Computed values

dissociation of Mo(acac)2* into Mo(acac)* and acac* on the Mo(111) surface, acac: acetylacetonate by harmonic transition-state theory on RPBE//rev-vdW-DF2 (remark: an earlier saddle may be higher) -> base-10 logarithm of the forward reaction rate constant in s⁻¹ at 200 °C 9.1, base-10 logarithm of the forward reaction rate constant in s⁻¹ at 300 °C 9.8, base-10 logarithm of the forward reaction rate constant in s⁻¹ at 400 °C 10.2, log10 of the backward rate constant in site⁻¹ s⁻¹ at 300 °C and unit coverages 8.1
Al2AsSb (P-4m2), point defect Ta_i, ordered alloy, at the chemical-potential limit that minimizes the defect formation energy, μ_Ta = -0.44 eV referenced to the element by r²SCAN+rVV10 with HSE06 band edges (remark: a lower state may be missing; not checked against measurements) -> formation energy in the +2 charge state with the Fermi level at the valence band maximum 1.88 eV, formation energy in the +1 charge state with the Fermi level at the valence band maximum 2.65 eV, formation energy in the 0 charge state with the Fermi level at the valence band maximum 3.83 eV, formation energy in the -1 charge state with the Fermi level at the valence band maximum 5.50 eV, E_form (E_F at midgap) 3.21 eV
the third transition state in the aqueous cleavage of the Si-C bond of SiF3-CH2NH2 (a cluster model of a low-k film, as made or after a plasma) by HF, 3 further explicit waters, etchant at 1 mol/L, associative path; at this point: Si-C breaks and H transfer by B3LYP-D4/C-PCM -> r(Si–C_leaving) 2.330 Å, magnitude of the unstable-mode frequency 1485 cm^-1
m-HfO2, Sn_Hf-Ta_Hf pair, net spin moment: 0 μB for charge -1, 1 μB for charge -2, metastable defect configuration for charge -1 by r²SCAN (remark: from an extrapolated curve; such values missed their lab check) -> ΔE_rel at q = -2, initial geometry q = -1 0.71 eV, dimensionless Huang–Rhys coupling constant S for the defect relaxing in charge state -2 from its charge -1 geometry 15
amorphous InGaZnO4 quenched at 3 K/ps, O atom (of those within 4 Å) whose 1s level changes most at an O vacancy (charge +2) by r²SCAN ΔSCF (remark: not checked against measurements; a learned potential made the glass; without the cell's charged background, about 0.2 eV higher per unit of positive charge; some sites aren't minima in HSE06; some sites include a lasting rearrangement of the glass) -> mean O 1s core-level binding-energy shift over 38 sites (relative to the O mean in the defect-free film) 0.32 eV, O 1s BE shift vs. the defect-free film's O mean (lowest of 38 sites) -0.42 eV, maximum ΔE_B(O 1s) over 38 sites, referenced to the mean for O in the defect-free film 1.22 eV, O 1s core-level shift (CLS) from the mean O 1s binding energy of the defect-free film, averaged over the 4 sites with 2 In and 2 Ga nearest neighbours 0.35 eV, avg. ΔBE(O 1s) (5 sites bonded to 2 In + 1 Ga + 1 Zn, vs. mean O BE of the defect-free film) 0.33 eV, mean shift in O 1s core-electron binding energy (ΔCEBE) across the 3 sites whose first coordination shell is 3 In, measured from the O average in the defect-free film -0.05 eV
OH on Se's site in free-standing monolayer SnSe (puckered) by r²SCAN+rVV10+SOC (remark: such values missed their lab check) -> (+/-) level relative to the valence band maximum 0.86 eV, (+/-) level's depth below the conduction band minimum 0.44 eV, charge-state transition energy E(+1/-1) on the absolute vacuum scale -3.79 eV
TaCl5 adsorbed on Si-terminated TaSi2(10-12) precovered with 13.8 H per nm², in-plane cell area 1.53 nm² by rev-vdW-DF2 -> total net Bader charge summed over the adsorbate atoms -0.17 e, adsorption-induced work function shift Δφ 0.47 eV, maximum harmonic vibrational wavenumber of the adsorbate 384 cm^-1
free-standing (11-20) film of 9 cation layers cut from hexagonal (P-3m1) La2O3, indexing cell: 3.9 × 3.9 × 6.1 Å, adsorbates: none by r²SCAN+rVV10 (remark: not checked against measurements; the k-mesh can miss a band edge) -> ionisation energy I (mean of top and bottom faces) 4.08 eV, E_vac − E_CBM averaged over both faces 0.91 eV, calculated E_gap (counting any surface states) 3.2 eV
beta-N4Si3 (P63/m), point defect Hg_Si, charge -3, spin 1/2, about Cs symmetry, nucleus: N with 3 Si at 1.74 to 1.75 Å, 3.33 Å from the atom with the most spin, mean of 2 alike by DD-PBE0 on HSE06 geometries (remark: this charge is never the stable one) -> isotropic part of the nitrogen-14 hyperfine tensor 3.54 MHz, ¹⁴N anisotropic hyperfine constant b (A∥ = a + 2b) 0.95 MHz, ¹⁴N NQCC -2.45 MHz, Voronoi spin population of the atom 0.029 electrons
amorphous 3:1:1 indium-gallium-zinc oxide, O atom (bonded to 1 In, 1 Ga and 2 Zn; 2.92 Å from the defect) at interstitial H (charge -1; as H on metal; nearest metals In at 1.9 Å, In at 2.2 Å, Ga at 2.8 Å, Zn at 2.9 Å and In at 2.9 Å) by LAK on r²SCAN geometries (remark: such values missed their lab check; a learned potential made the glass; usually not the lowest form at this charge) -> ¹⁷O C_Q -2.96 MHz
amorphous indium gallium oxide with an atomic In:Ga ratio of 3:1, Ga atom (bonded to 4 O at 1.82 to 1.89 Å), pristine, quenched model 8 by r²SCAN with semicore states (remark: such values missed their lab check; a learned potential made the glass) -> ⁷¹Ga quadrupole coupling C_Q (eQV_zz/h) -22.9 MHz
Si2H6 adsorbed on hydroxylated wurtzite ZnO(0001), with 5.6 bridging OH per nm², coverage 0.92 per nm², intact by r²SCAN+rVV10 (remark: the slab has an unscreened polarization field; at best metastable, as a reacted form is lower in r2SCAN+rVV10; a bond of the surface opens) -> deformation energy of the surface 2.03 eV, adsorbate deformation energy 1.94 eV, interaction energy of the deformed adsorbate and surface -4.91 eV, E_ads,nl (nonlocal dispersion part of the adsorption energy) -0.33 eV
Ge on Ru's site in amorphous Ru37Ta37N26, mean over sites by RPBE on r²SCAN geometries (remark: not checked against measurements; a learned potential made the glass; only 2 sites gave a value) -> E_sub with μ_Ge and μ_Ru set to the bulk elements -0.16 eV
an Al vacancy near the interface of pseudomorphic Al0.5Ga0.5N on GaN(0001), 3.5 Å into the Al0.5Ga0.5N from interface 2, the N face, (000-1), of GaN against Al0.5Ga0.5N, at a site bonded to 4 N by HSE06 (remark: one site in one model; the defect moves or rebonds away from this site) -> M_tot (spin) for charge state +3 0.00 μB, minimum nitrogen–nitrogen separation across the vacancy in the +3 charge state 1.26 Å
GaF3(01-12), fivefold site, reaction Ga* + 3 F* + 3 H2O(g) → Ga vacancy + Ga(OH)3(g) + 3 HF(g) at a top Ga atom (originally bonded to 5 F), surface area of 2.01 nm² per cell by ωB97M-V//r²SCAN+rVV10 (remark: r2SCAN+rVV10 missed its lab check on which materials etch) -> ΔE_overall per atom removed 5.19 eV
SiO2/Si(001) interface with a Si dangling bond backed by two Si and one O (model 3), 0.7 Å into the Si from interface 2, total charge 0, reaction: Si-H + H′2 → Si-H′ + HH′ by HISS (remark: one path at one site in one model; the same calculation in HSE06 missed its lab check) -> E_a (forward) 1.65 eV